First-principles data

* La2Rh2In (P4/mbm): r2SCAN meta-GGA net spin moment 0.0 μB/atom
* Pb2InNbO6 (R3): HSE06 hybrid DFT net spin moment 0.0 μB/atom
* BaZrSe2 (P4/mmm): r2SCAN meta-GGA net spin moment 0.0 μB/atom
* Hg3AsSe4Br (P63mc): HSE06+D3 net spin moment 0.0 μB/atom
* AgMo3Se3 (Imma): r2SCAN+rVV10 net spin moment 0.0 μB/atom
* KNaRhH5 (Pmm2): r2SCAN meta-GGA net spin moment 0.0 μB/atom
* Sr2PdSiC6 (P-6m2): r2SCAN meta-GGA net spin moment 0.0 μB/atom
* Sr3Ga2ON2 (I4/mmm): r2SCAN meta-GGA net spin moment 0.0 μB/atom
* Sn2TeSe3 (P-3m1): r2SCAN+rVV10 net spin moment 0.0 μB/atom
* Mg6PdCd2 (P-62m): r2SCAN meta-GGA net spin moment 0.0 μB/atom
* chalcopyrite CuBSe2 (I-42d): r2SCAN meta-GGA net spin moment 0.0 μB/atom
* CsRbCl2 (P4/mmm): r2SCAN+rVV10 net spin moment 0.0 μB/atom